Simulation summary

compound  system  functional  remark  result
a-GaZnO (Ga:Zn = 2:1)  Ga atom (bonded to 4 O at 1.81 to 1.87 Å) (the highest in coupling of 3 such), pristine, quenched model 5  HSE06 on r2SCAN geometries  such values missed their lab check; a learned potential made the glass  ⁷¹Ga quadrupole coupling C_Q (eQV_zz/h) 17.2 MHz
amorphous 1:4:1 indium-gallium-zinc oxide  Ga atom (bonded to 4 O; 3.98 Å from the defect) at interstitial H (charge +1; as a hydroxyl; nearest metals Zn at 2.5 Å, Ga at 2.5 Å, Ga at 2.6 Å, Zn at 2.6 Å and Ga at 2.7 Å)  LAK on r2SCAN geometries  such values missed their lab check; a learned potential made the glass  ⁷¹Ga quadrupole coupling C_Q (eQV_zz/h) 12.3 MHz
a-GaZnO (Ga:Zn = 1:1)  Ga atom (bonded to 5 O; to 4 O without the defect; 3.22 Å from the defect) at interstitial H (charge -1; as a hydroxyl; nearest metals Ga at 2.4 Å, Ga at 2.6 Å, Zn at 2.7 Å, Ga at 2.8 Å and Ga at 2.8 Å)  HSE06 on r2SCAN geometries  such values missed their lab check; a learned potential made the glass; metals trap two of the electrons; the sign means little, as η is near 1  ⁷¹Ga quadrupole coupling C_Q (eQV_zz/h) 17.6 MHz
reduced-density amorphous InGaZnO4 (ρ = 5.53 g cm⁻³)  Ga atom (neighbours O at 1.82, 1.83 and 1.87 Å; H at 1.64 Å; nearest metal Ga at 3.11 Å; 1.64 Å from the defect) at an O vacancy holding two H (charge 0; as two H on metals; the missing O was bonded to 3 In and 1 Ga; nearest metals Ga at 1.9 Å, In at 2.3 Å, In at 2.4 Å, In at 2.8 Å and Zn at 3.3 Å)  r²SCAN  such values missed their lab check; a learned potential made the glass; includes a lasting rearrangement of the glass  ⁷¹Ga quadrupole coupling C_Q (eQV_zz/h) -13.1 MHz; ηQ 0.16
a-InGaO (In:Ga = 1:2)  Ga atom (bonded to 5 O; 3.60 Å from the defect) at interstitial H (charge -1; as a hydroxyl; nearest metals Ga at 2.4 Å, In at 2.7 Å, Ga at 2.8 Å, Ga at 3.1 Å and Ga at 3.2 Å)  r²SCAN  such values missed their lab check; a learned potential made the glass; metals trap two of the electrons, and in HSE06 such forms are almost never as stable as charge +1; includes a lasting rearrangement of the glass  ⁷¹Ga quadrupole coupling C_Q (eQV_zz/h) 6.6 MHz; ηQ 0.72
non-crystalline Ga2O3  Ga atom (bonded to 4 O; 2.92 Å from the defect) at interstitial H (charge -1; as H on metal; nearest metals Ga at 1.5 Å, Ga at 2.2 Å, Ga at 2.7 Å, Ga at 2.8 Å and Ga at 2.9 Å)  r²SCAN  such values missed their lab check; a learned potential made the glass; usually not the lowest form at this charge  ⁷¹Ga quadrupole coupling C_Q (eQV_zz/h) 38.4 MHz; ηQ 0.57
a-InGaO (In:Ga = 1:5)  Ga atom (bonded to 5 O; 2.98 Å from the defect) at an O vacancy (charge +2; the missing O was bonded to 3 Ga; nearest metals Ga at 2.0 Å, Ga at 2.0 Å, Ga at 2.3 Å, Ga at 2.8 Å and Ga at 3.0 Å)  r²SCAN  such values missed their lab check; a learned potential made the glass  ⁷¹Ga quadrupole coupling C_Q (eQV_zz/h) -13.0 MHz; ηQ 0.43
amorphous 1:3:2 indium-gallium-zinc oxide  Ga atom (bonded to 4 O; 3.53 Å from the defect) at an O vacancy (charge 0; the missing O was bonded to 2 Ga and 1 Zn; nearest metals Ga at 1.5 Å, Ga at 1.6 Å, Zn at 1.9 Å, Ga at 3.5 Å and Zn at 3.5 Å)  LAK on r2SCAN geometries  such values missed their lab check; a learned potential made the glass  ⁷¹Ga quadrupole coupling C_Q (eQV_zz/h) 17.3 MHz
a-GaZnO (Ga:Zn = 5:1)  Ga atom (bonded to 4 O at 1.82 to 1.87 Å) (the higher in coupling of 2 such), pristine, quenched model 8  HSE06 on r2SCAN geometries  such values missed their lab check; a learned potential made the glass  ⁷¹Ga quadrupole coupling C_Q (eQV_zz/h) 11.4 MHz
amorphous 3:1:1 indium-gallium-zinc oxide  Ga atom (bonded to 5 O; 2.96 Å from the defect) at interstitial H (charge +1; as a hydroxyl; nearest metals In at 2.4 Å, Zn at 2.6 Å, In at 2.6 Å, In at 2.9 Å and Ga at 3.0 Å)  HSE06 on r2SCAN geometries  such values missed their lab check; a learned potential made the glass  ⁷¹Ga quadrupole coupling C_Q (eQV_zz/h) -13.7 MHz
amorphous In-Ga-Zn oxide (In:Ga:Zn = 2:1:2)  Ga atom (neighbours O at 1.84, 1.97, 1.99 and 2.19 Å; H at 1.56 Å; nearest metal Ga at 3.07 Å; 1.56 Å from the defect) at an O vacancy with one H 2.9 Å away (charge -1; as H on metal; the missing O was bonded to 2 Ga and 1 Zn; the metals nearest to the vacant site are In at 2.1 Å, In at 2.1 Å, Zn at 2.2 Å, Zn at 3.3 Å and Ga at 3.4 Å)  LAK on r2SCAN geometries  such values missed their lab check; a learned potential made the glass; it may ionize in a larger cell; metals trap two of the electrons, and in HSE06 such forms are almost never as stable as charge +1; includes a lasting rearrangement of the glass; the sign means little, as η is near 1  ⁷¹Ga quadrupole coupling C_Q (eQV_zz/h) 18.7 MHz; ηQ 0.93
amorphous In-Ga-Zn oxide (In:Ga:Zn = 2:3:1)  Ga atom (bonded to 4 O; 2.56 Å from the defect) at interstitial H (charge +1; as a hydroxyl; nearest metals Zn at 2.5 Å, Ga at 2.6 Å, In at 2.6 Å, In at 2.7 Å and In at 2.7 Å)  LAK on r2SCAN geometries  such values missed their lab check; a learned potential made the glass  ⁷¹Ga quadrupole coupling C_Q (eQV_zz/h) -17.0 MHz